When Sc<sub>5</sub>HfN<sub>5</sub> (space group C2/m, #12) is calculated with r²SCAN, the mean interband ε2 from 800 to 2500 nm is 15.
When LiMn<sub>2</sub>S<sub>4</sub> (space group P2/m, #10) is calculated with r²SCAN, the nearest neighbours (Mn–S) is 2.35 Å and the nearest neighbours (Li–S) is 2.55 Å.
When Ca<sub>2</sub>MnTa<sub>2</sub>O<sub>8</sub> (space group C2/c, #15) is calculated with HSE06, the sizes of the largest moments within atomic spheres (Mn) is 4.24 μB.
When Sr2Mg3In4Al (space group P-4m2) is calculated with r²SCAN (remark: metallic, and in good metals electrons carry most of the heat), the bulk over shear modulus is 1.80, the longitudinal sound speed is 3.97 km/s, the transverse sound speed is 2.24 km/s, the mean sound speed is 2.50 km/s, the Debye temperature is 248 K and the minimum lattice thermal conductivity is 0.52 W/(m K).